Computed values

- NiCu2Zn3 in P-3m1, (10-10) surface, 10.6 Å film: GGA-PBEsol (remark: doubtful) electronic density of states near the Fermi level (within about 0.2 eV) 0.384 states/eV per atom
- (10-10) HfN surface in P6_3/mmc, thickness t = 8.1 Å: GGA-PBEsol electronic density of states near the Fermi level (within about 0.2 eV) 0.350 states/eV per atom
- CaIrGaAl in R3m, (11-20) surface, 4.3 Å film: r2SCAN meta-GGA electronic density of states near the Fermi level (within about 0.2 eV) 0.510 states/eV per atom
- (111) SnSc3 surface in Pm-3m, thickness t = 10.3 Å: GGA-PBEsol electronic density of states near the Fermi level (within about 0.2 eV) 1.881 states/eV per atom
- (100) CuCa2O3 surface in Immm, thickness t = 6.5 Å: HSEsol electronic density of states near the Fermi level (within about 0.2 eV) 0.218 states/eV per atom
- (100) OsK2CsO4 surface in I-4m2, thickness t = 12.8 Å: GGA-PBEsol electronic density of states near the Fermi level (within about 0.2 eV) 0.651 states/eV per atom, spin polarisation in the vicinity of the Fermi level 98.34 %, maximum site-projected spin moment 0.496 Bohr magnetons
- Ga2InN2As in Imm2: r²SCAN+rVV10 electronic density of states near the Fermi level (within about 0.2 eV) 0.102 states/eV per atom
- (0001) InRuMg2 surface in P6_3/mmc, thickness t = 12.5 Å: rev-vdW-DF2 electronic density of states near the Fermi level (within about 0.2 eV) 0.703 states/eV per atom
- Cu4Mg2Ca, (100) film, ~13 Å thick, indexed on the ordered crystal's axes: r2SCAN meta-GGA electronic density of states near the Fermi level (within about 0.2 eV) 0.412 states/eV per atom
- (10-10) Sn2Cu3Ni6Sb surface in P-3m1, thickness t = 7.2 Å: r²SCAN+rVV10 (remark: doubtful) electronic density of states near the Fermi level (within about 0.2 eV) 0.674 states/eV per atom
- HfTaSi in P4/nmm, (100) surface, 5.7 Å film: DFT-LDA electronic density of states near the Fermi level (within about 0.2 eV) 1.060 states/eV per atom
- Hf2Ta2NbC5 in I4/mmm: GGA-PBEsol electronic density of states near the Fermi level (within about 0.2 eV) 0.294 states/eV per atom, isotropic shear modulus μ (Hill approximation) 218.5 GPa, Hill-averaged Young's modulus 527.8 GPa, elastic stiffness coefficient c11 578.2 GPa, elastic stiffness coefficient c12 206.6 GPa, elastic stiffness coefficient c13 112.9 GPa
- (010) Pt2La3Ge4 surface in C2/m, thickness t = 8.7 Å: GGA-PBEsol electronic density of states near the Fermi level (within about 0.2 eV) 0.741 states/eV per atom
- (001) CoVSi surface in Pnma, thickness t = 10.1 Å: GGA-PBEsol electronic density of states near the Fermi level (within about 0.2 eV) 1.134 states/eV per atom
- Au6GeBi2 in P-3m1, (10-10) surface, 10.1 Å film: DFT-LDA electronic density of states near the Fermi level (within about 0.2 eV) 0.356 states/eV per atom
- ZrTaC2 in Pmmn, (010) surface, 6.8 Å film: HSE06 hybrid DFT electronic density of states near the Fermi level (within about 0.2 eV) 0.203 states/eV per atom
- (100) Mo3Ta surface in P4/nmm, thickness t = 9.5 Å: GGA-PBEsol electronic density of states near the Fermi level (within about 0.2 eV) 0.964 states/eV per atom
- (001) B1 PuSb surface, thickness t = 12.3 Å: r2SCAN meta-GGA electronic density of states near the Fermi level (within about 0.2 eV) 1.390 states/eV per atom, spin polarisation in the vicinity of the Fermi level 96.80 %, maximum site-projected spin moment 5.115 Bohr magnetons
- CoNi5 in P4/mmm: HSE12 electronic density of states near the Fermi level (within about 0.2 eV) 0.333 states/eV per atom, spin polarisation in the vicinity of the Fermi level -43.35 %, maximum site-projected spin moment 2.140 Bohr magnetons
- (11-20) CuNiCo4 surface in P3m1, thickness t = 3.7 Å: HSE06 hybrid DFT (remark: doubtful: the run may have ended in a false, metastable or unconverged electronic or spin state) electronic density of states near the Fermi level (within about 0.2 eV) 0.163 states/eV per atom, spin polarisation in the vicinity of the Fermi level -11.58 %, maximum site-projected spin moment 2.253 Bohr magnetons
- PdRh4Mg5 in P4/mmm: r²SCAN+rVV10 electronic density of states near the Fermi level (within about 0.2 eV) 0.422 states/eV per atom
- InSn in Pmmn: rev-vdW-DF2 electronic density of states near the Fermi level (within about 0.2 eV) 0.478 states/eV per atom, average Fermi velocity 10.59 10⁵ m/s
- (10-10) In3Au2PtY3 surface in P-62m, thickness t = 13.3 Å: DFT-LDA (remark: doubtful) electronic density of states near the Fermi level (within about 0.2 eV) 0.750 states/eV per atom
- (001) NiRuGeSi surface in P2_1, thickness t = 9.3 Å: GGA-PBEsol electronic density of states near the Fermi level (within about 0.2 eV) 0.461 states/eV per atom